First-principles data

## CuZn₂Al₆ (space group P-62m)
DFT-HSE06 results
energy of formation: 0.01 eV/atom

## Cs₂MoO₂S₂ (space group C2/c), -2.4% biaxial strain in the (001) plane
DFT-HSE06 results
calculated band gap: 3.13 eV

## LiCoBr₄ (space group I-4)
AM05 results
volume: 31.1 Å³/atom

## LiGeN (space group P6₃mc)
DFT-HSE06 results
calculated band gap: 2.24 eV

## Au₂AgAl (space group P4/mmm)
PET-MAD-S 1.6 (machine-learned potential) results
bulk modulus: 109 GPa

## W₃TiV₂C₆ (space group P3m1)
PET-OMAD-S (machine-learned potential) results
shear modulus (Hill average): 146.7 GPa
Young's modulus (Hill average): 380.5 GPa
elastic constant C11: 501.2 GPa
elastic constant C12: 188.3 GPa
elastic constant C13: 242.7 GPa
elastic constant C33: 458.0 GPa

## BeMgZn₂S₄ (space group P-42m), -1% biaxial strain in the (100) plane
DFT-r2SCAN results
volume: 18.7 Å³/atom

## MgZrZn (space group P4/nmm)
N12 results
lowest optical phonon at the zone centre (negative if imaginary): 58.68 cm⁻¹